Computed values

r2SCAN+rVV10, averaged at 300 K gives rhombohedral AlAsO4 (aluminum arsenate) [R-3] an average effective mass of holes of 4.62 m0.
r2SCAN gives a (0001) slab of rhombohedral Ti25N26 [R-3m] (remark: on (0001), O next to Ti, H to N and Ti) a kinetic barrier to dissociative adsorption of H2O gas with the r2SCAN meta-GGA of 0.06 eV, a r²SCAN barrier height ΔE‡ for dissociating adsorbed H2O of 0.19 eV and a r²SCAN transition state energy for dissociative chemisorption of H2O of 0.06 eV.
HSE06, as a correction to r2SCAN+rVV10 gives the (001) surface of Mg3WO6 [I4/mmm] an IP_HSE06 of 9.02 eV and an EA (HSE06, most stable surface) of 7.59 eV.
r2SCAN predicts that hexagonal CsTa2Se4 [P-6m2] has a surface energy for the energetically favored orientation and termination of 0.18 J/m² and a WF of the most easily formed facet in its most stable termination of 2.47 eV.
PBEsol predicts that a (110) slab of monoclinic Zn12As7Te2 [C2/m] has an electron work function of 4.90 eV.
HSE06 predicts that Be2GaGe2N5 [C2221] has a calculated minimum direct energy gap of 4.40 eV and a calculated Eg^SOC of 4.40 eV.
r2SCAN gives rhombohedral Ca2Ni17 [R-3m] a density of 7.64 g/cm³, an energy relative to competing phases of 13 meV atom⁻¹, a cohesive energy per atom of 4.40 eV/atom and a Fermi-level density of states of 0.93 per eV per atom.
r2SCAN predicts that K4Pd3S2 [P-3m1] has a formation enthalpy of -0.69 eV/atom.